First-principles data

* a Si dangling bond (backed by three N) near the interface of Si3N4 on the polar faces of GaN, 1.0 Å into the amorphous Si3N4 from interface 2, the N face, (000-1), of GaN against Si3N4, total charge 0, reaction: Si• + HF → Si-F + H: RPBE + transition-state theory with a kT/h prefactor (remark: one path at one site in one model; the released atom ends up bonded, not free; not checked against measurements) log10 of the forward rate constant (s⁻¹) from the ZPE-corrected barrier at 125 °C 9.8, log10 of the forward rate constant (s⁻¹) from the ZPE-corrected barrier at 400 °C 11.3
* an N dangling bond (backed by two Si) near the interface of Si3N4 on Si(001), 0.5 Å into the amorphous Si3N4 from interface 2, total charge 0, reaction: N• + H2 → N-H + H: LC-ωPBE + transition-state theory with a kT/h prefactor (remark: one path at one site in one model; the released atom ends up bonded, not free; a carrier stays in the bands, so the reacting atoms have another charge; not checked against measurements) log10 of the forward rate constant (s⁻¹) from the ZPE-corrected barrier at 125 °C 9.5, log10 of the forward rate constant (s⁻¹) from the ZPE-corrected barrier at 400 °C 11.1, log10 of the ZPE-corrected reverse rate constant in s⁻¹ at 125 °C -8.6, log10 of the ZPE-corrected reverse rate constant in s⁻¹ at 400 °C 0.4
* normal O site near the interface of an amorphous SiO2 film on amorphous InGaZnO4, 3.3 Å into the amorphous InGaZnO4 from interface 1, total charge +1, reaction: O-H → H on another O, sought towards the channel's middle: r²SCAN + transition-state theory with a kT/h prefactor (remark: one path at one site in one model; not checked against measurements) log10 of the forward rate constant (s⁻¹) from the ZPE-corrected barrier at 125 °C 9.5, log10 of the forward rate constant (s⁻¹) from the ZPE-corrected barrier at 400 °C 11.1
* a Si dangling bond (backed by one Ge, one O and one Si) near the interface of HfO2/SiO2 on Si0.5Ge0.5(001) strained to Si, 0.7 Å into the Si0.5Ge0.5 from interface 1, the upper (001) face of Si0.5Ge0.5 against SiO2, total charge 0, reaction: Si• + H2 → Si-H + H: r²SCAN+rVV10 + transition-state theory with a kT/h prefactor (remark: one path at one site in one model; the released atom ends up bonded, not free; the same calculation in HSE06 missed its lab check) log10 of the forward rate constant (s⁻¹) from the ZPE-corrected barrier at 125 °C 3.4, log10 of the forward rate constant (s⁻¹) from the ZPE-corrected barrier at 400 °C 7.5
* O vacancy near the interface of HfO2 on SiO2 on Si(001), 0.7 Å into the amorphous SiO2 from interface 1, the upper (001) face of Si against SiO2, total charge 0, reaction: Si-Si + HF → Si-F + H-Si: HSE06 + transition-state theory with a kT/h prefactor (remark: one path at one site in one model; an end point may not be fully relaxed; the path dips below its start; the reactants have a lower arrangement; not checked against measurements) log10 of the forward rate constant (s⁻¹) from the ZPE-corrected barrier at 125 °C 0.2, log10 of the forward rate constant (s⁻¹) from the ZPE-corrected barrier at 400 °C 5.7
* three-coordinated Si defect (2 × Si, 1 × O neighbors) near the interface of Si(001) with Al2O3, 0.6 Å into the Si from interface 1, the upper (001) face of Si against Al2O3, total charge 0, reaction: Si-H + H2O → Si-OH + H2: HSE06 + transition-state theory with a kT/h prefactor (remark: one path at one site in one model; not checked against measurements) log10 of the forward rate constant (s⁻¹) from the ZPE-corrected barrier at 125 °C -2.3, log10 of the forward rate constant (s⁻¹) from the ZPE-corrected barrier at 400 °C 4.1, log10 of the ZPE-corrected reverse rate constant in s⁻¹ at 125 °C -3.1, log10 of the ZPE-corrected reverse rate constant in s⁻¹ at 400 °C 3.7
* oxygen vacancy (V_O) close to the interface between amorphous Al2O3 and amorphous InGaZn4O7, 2.1 Å into the amorphous Al2O3 from interface 2, total charge +2, reaction: H in the O vacancy + H on a nearby anion → the vacancy + H2: r²SCAN + transition-state theory with a kT/h prefactor (remark: one path at one site in one model; not checked against measurements) log10 of the forward rate constant (s⁻¹) from the ZPE-corrected barrier at 125 °C -3.4, log10 of the forward rate constant (s⁻¹) from the ZPE-corrected barrier at 400 °C 3.5
* threefold-coordinated Si with two C and one N neighbours and an unpaired dangling bond, near the nitrided SiO2/4H-SiC(11-20) interface, 0.6 Å into the 4H-SiC from interface 2, total charge 0, reaction: Si-H + H′2 → Si-H′ + HH′: r²SCAN+rVV10 + transition-state theory with a kT/h prefactor (remark: one path at one site in one model; the same calculation in HSE06 missed its lab check) log10 of the forward rate constant (s⁻¹) from the ZPE-corrected barrier at 125 °C -12.4, log10 of the forward rate constant (s⁻¹) from the ZPE-corrected barrier at 400 °C -1.8, log10 of the ZPE-corrected reverse rate constant in s⁻¹ at 125 °C -20.3, log10 of the ZPE-corrected reverse rate constant in s⁻¹ at 400 °C -6.5
* a regular O atom near the interface of amorphous HfO2 on amorphous InGaZn4O7, 3.7 Å into the amorphous HfO2 from interface 1, total charge +1, reaction: O-H → H on another O, sought towards the channel's middle: HISS + transition-state theory with a kT/h prefactor (remark: one path at one site in one model; may include a change elsewhere in the stack; not checked against measurements) log10 of the forward rate constant (s⁻¹) from the ZPE-corrected barrier at 125 °C 5.4, log10 of the forward rate constant (s⁻¹) from the ZPE-corrected barrier at 400 °C 8.7, log10 of the ZPE-corrected reverse rate constant in s⁻¹ at 125 °C 11.0, log10 of the ZPE-corrected reverse rate constant in s⁻¹ at 400 °C 12.0
* regular As-As bond near the Al2O3/As-terminated In0.5Ga0.5As(001) interface, 1.2 Å into the In0.5Ga0.5As from interface 1, the upper As-terminated (001) face of In0.5Ga0.5As against Al2O3, total charge 0, reaction: among the atoms of As-As + H2O, a step that breaks As-Al and O-H and forms As-H: HSE06 + transition-state theory with a kT/h prefactor (remark: one path at one site in one model; a more direct path may be much lower; not checked against measurements) log10 of the forward rate constant (s⁻¹) from the ZPE-corrected barrier at 125 °C 8.7, log10 of the forward rate constant (s⁻¹) from the ZPE-corrected barrier at 400 °C 10.7, log10 of the ZPE-corrected reverse rate constant in s⁻¹ at 125 °C 1.7, log10 of the ZPE-corrected reverse rate constant in s⁻¹ at 400 °C 6.5
* C3≡Si• dangling bond near the Al2O3/4H-SiC(0001) interface, 0.8 Å into the 4H-SiC from interface 1, the Si face, (0001), of 4H-SiC against Al2O3, total charge 0, reaction: Si• + H2 → Si-H + H: r²SCAN + transition-state theory with a kT/h prefactor (remark: one path at one site in one model; the same calculation in HSE06 missed its lab check) log10 of the forward rate constant (s⁻¹) from the ZPE-corrected barrier at 125 °C 7.9, log10 of the forward rate constant (s⁻¹) from the ZPE-corrected barrier at 400 °C 10.2
* regular Al-O bond near the interface of Al2O3 on Al0.25Ga0.75N(0001), 1.6 Å into the amorphous Al2O3 from interface 1, the Ga face, (0001), of Al0.25Ga0.75N against Al2O3, total charge 0, reaction: among the atoms of Al-O + HF, a step that breaks O-Al, Al-F, O-H and Al-F and forms O-H, O-Al, Al-F and Al-F: HISS + transition-state theory with a kT/h prefactor (remark: one path at one site in one model; a more direct path may be much lower; not checked against measurements) log10 of the forward rate constant (s⁻¹) from the ZPE-corrected barrier at 125 °C -17.8, log10 of the forward rate constant (s⁻¹) from the ZPE-corrected barrier at 400 °C -5.0, log10 of the ZPE-corrected reverse rate constant in s⁻¹ at 125 °C 8.5, log10 of the ZPE-corrected reverse rate constant in s⁻¹ at 400 °C 10.5